Simulation summary

Within r²SCAN, B19′ CuZr martensite is found to have a colour CIELAB (L*) of 79, a colour CIELAB (a*) of 1, a colour CIELAB (b*) of 12 and a colour CIELAB (C*) of 12.